Q: What does BEEF-vdW give for a (100)-oriented GeS₂ surface [Fdd2] (9.2 Å film)?
A: The electron affinity is 4.22 eV.

Q: What does PBEsol give for the (100) surface of K2MgH3F [Immm] (9.9 Å film)?
A: The electron affinity is 0.93 eV.

Task: estimate the HSE06+D3(BJ) result for an ultrathin sheet of PtTeSe₄ [P1̄] (2 layers).
Answer: electron affinity 4.62 eV

Q: What does HISS+SOC give for a (112̄0) slab of lithium gold carbide LiAuC₂ [P6̄m2] (16.9 Å film)?
A: The electron affinity is 4.79 eV.